Calculated properties

MnAu2Sn6 in Immm, (001) surface, 7.1 Å film | optB86b-vdW (remark: doubtful: it includes the strain energy of another functional's geometry) | surface energy per unit area 0.63 J m-2
Ba2CuO4 in I4/mmm, (001) surface, 12.8 Å film | PBEsol+DMFT | maximum dynamically screened moment of a d shell in the paramagnetic state 0.064 μ_B | highest instantaneous on-site magnetic moment of the d electrons 0.882 μ_B | quasiparticle mass enhancement 1.073
AgPd12Y3 in P4/mmm, neutral vacant Pd site (Va_{Pd}) (site 1 of 5), 32-atom cell, chemical potentials of the pure elements | r2SCAN+rVV10 (remark: doubtful: it includes the strain energy of another functional's geometry) | defect formation energy 1.82 eV
IrPt4Ni5 in P4/mmm, Pd substituting for Pt (site 2 of 2), 25% Pd | HSE06 | density of states within about 0.4 eV of the Fermi energy 0.407 states/eV per atom | spin polarisation of the electronic states near the Fermi level -37.41 % | net magnetic moment of the simulation cell (spin only) 7.936 μ_B | largest atomic spin magnetic moment 1.321 μ_B
Ni5V in Cmmm, neutral vacant Ni site (Va_{Ni}) (site 2 of 3), 36-atom simulation cell | r2SCAN+rVV10 | density of states within about 0.4 eV of the Fermi energy 1.072 states/eV per atom
Se4SiY5 (100) surface in I4/m, 9.0 Å thick film | MS1 | workfunction 2.54 eV
AlB2-type chromium diboride, P-on-B substitution (P_{B}), 6.25% P doping | r2SCAN | density of states within about 0.4 eV of the Fermi energy 0.332 states/eV per atom | spin polarisation of the electronic states near the Fermi level 52.10 % | net magnetic moment of the simulation cell (spin only) 17.81 μ_B | largest atomic spin magnetic moment 2.249 μ_B
ordered Mg0.4Zn0.6S0.2Se0.8 in Imm2, Cu-on-Mg substitution (Cu_{Mg}) (next to 4 Se), 1/10 substitution | r2SCAN | net magnetic moment of the simulation cell (spin only) 1 μ_B | largest atomic spin magnetic moment 0.378 μ_B
ordered CdSe0.625Te0.375 in Pm, Cl-on-Se substitution (Cl_{Se}) (site 1 of 5), 1/10 substitution | r2SCAN (remark: doubtful) | substitutional energy 0.68 eV
Ta5TiW6 in Immm | MACE-MPA-0 (machine-learned potential) (remark: without LO-TO splitting) | highest phonon wavenumber at q = 0 (without LO–TO splitting) 239 cm⁻¹
NiPdTe (010) surface in Pnma, 3.7 Å thick film | r2SCAN+rVV10 | surface energy per unit area 0.94 J m-2
ordered LiTa0.5Nb0.5O3 in Pmm2, neutral vacant O site (Va_{O}) (next to 2 Li and 2 Nb), 40-atom cell, chemical potentials of the pure elements | SevenNet-l3i5 (machine-learned potential) | defect formation energy 4.90 eV
Pt3Si in C2/m, As substituting for Si, 1 in 8 | MACE-MPA-0 (machine-learned potential) | substitutional energy 1.66 eV
Si (silicon) in P21/m, (001) surface plane, film thickness: 15.7 Å, termination: H | revTPSS | E_vac − E_VBM 4.29 eV
VTaC2 in C2/m | PBEsol | formation energy -0.58 eV atom⁻¹
ordered In0.5Ga0.5Sb in Pm, neutral vacant Sb site (Va_{Sb}) (site 2 of 6), 24-atom cell, chemical potentials of the pure elements | r2SCAN+SOC | defect formation energy 2.38 eV
La3Cu4P4O2 in I4/mmm, (101) surface, 7.9 Å film | PBEsol | workfunction 4.26 eV
ordered Ge0.3Si0.7 in I-4m2, neutral vacant Si site (Va_{Si}) (site 1 of 4), 50-site supercell, μ_Si at the Si-rich limit | PBEsol | defect formation energy 3.63 eV
Ti5Si3 in P63/mcm, Ru substituting for Ti (15-fold site), 1 in 20 | HSE06 (remark: doubtful: it includes the strain energy of another functional's geometry) | substitutional energy 0.63 eV
GePt2SrZn (100) surface in I-4m2, 10.8 Å thick film | HSE06 | density of states within about 0.2 eV of the Fermi energy 0.365 states/eV per atom
FeNb4P in P4/mcc, Mo-on-Nb substitution (Mo_{Nb}), 1/16 substitution | r2SCAN | a-axis lattice constant 6.071 Å | lattice parameter c 5.081 Å | average distance from the dopant site to its 15 nearest neighbors 2.976 Å | volume change per atom -0.719 %
C2NbTaV in R3m, Si-on-C substitution (Si_{C}) (next to 3 Ta and 3 V), 1/14 substitution | r2SCAN | density of states within about 0.4 eV of the Fermi energy 0.407 states/eV per atom
AuGa2MnRh4 in P4/mmm | PBEsol+DMFT | maximum dynamically screened moment of a d shell in the paramagnetic state 3.352 μ_B | highest instantaneous on-site magnetic moment of the d electrons 3.570 μ_B
Zr2TiCu, (110) film, about 11 Å thick, with Au for the outermost Cu | r2SCAN-L | workfunction 3.94 eV